Crystal, Symmetry, Theory, Result
Sr6PdZn, P-31c, DFT (r2SCAN), electric field gradient (EFG) V_zz at strontium nuclei -4.87 ×10²¹ V/m²; EFG asymmetry parameter η at the Sr site 0.39; Sr NQCC (absolute value) 35.9 MHz; position of the highest-frequency peak in the strontium NQR spectrum 5.91 MHz; electric field gradient (EFG) V_zz at palladium nuclei 0.30 ×10²¹ V/m²; EFG asymmetry parameter η at the Pd site 0.00
cesium thallium actinium chloride CsTl₂AcCl₆, No. 146, r2SCAN+rVV10, electric field gradient (EFG) V_zz at cesium nuclei 7.26 ×10²¹ V/m²; EFG asymmetry parameter η at the Cs site 0.00; Cs NQCC (absolute value) 0.602 MHz; position of the highest-frequency peak in the cesium NQR spectrum 0.129 MHz; electric field gradient (EFG) V_zz at actinium nuclei 6.85 ×10²¹ V/m²; EFG asymmetry parameter η at the Ac site 0.00
potassium silver aluminum arsenide K₂AgAlAs₂, No. 72, r2SCAN+rVV10, electric field gradient (EFG) V_zz at potassium nuclei 0.44 ×10²¹ V/m²; EFG asymmetry parameter η at the K site 0.92; K NQCC (absolute value) 0.634 MHz; position of the highest-frequency peak in the potassium NQR spectrum 0.359 MHz; electric field gradient (EFG) V_zz at silver nuclei 4.05 ×10²¹ V/m²; EFG asymmetry parameter η at the Ag site 0.12
thallium beryllium scandium sulfide TlBeScS₃, No. 63, DFT (r2SCAN), electric field gradient (EFG) V_zz at thallium nuclei -4.18 ×10²¹ V/m²; EFG asymmetry parameter η at the Tl site 0.80; electric field gradient (EFG) V_zz at beryllium nuclei -0.27 ×10²¹ V/m²; EFG asymmetry parameter η at the Be site 0.46; Be NQCC (absolute value) 0.348 MHz; position of the highest-frequency peak in the beryllium NQR spectrum 0.180 MHz